Calculated properties

La3BeVS7 in P63, (10-10) surface, ending in La over S, S and BeS
functional: DFT (r2SCAN)
on-site magnetic moment μ of the outermost V atoms: 1.68 μB

CsCeSiS4 in Pnma, no. 62, (110) surface plane, terminated by S (out of 3 S) over Cs, 2 S (out of 3 S), Si, CeS, CeS, Si and 3 S
functional: r2SCAN+rVV10
on-site magnetic moment μ of the outermost Ce atoms: 1.00 μB

M-YTaO4 in C2/c, no. 15, (010) surface plane, terminated by 2 O over Y, from the bulk band edges
functional: DFT (r2SCAN)
conduction band minimum below the vacuum level: 3.18 eV

GeP in R-3m, no. 166
functional: r2SCAN+rVV10
overall nucleus-to-nucleus thickness of the 2D sheet: 4.54 Å
relaxation strain of the exfoliated layer: -0.2 %
centre-to-centre layer separation in the crystal: 7.67 Å
minimum interlayer atom–atom distance: 3.77 Å